We ran DFT (PBEsol) on HfZrSn2S8 (space group C2/m) and found that its bulk modulus B_0 is 39 GPa.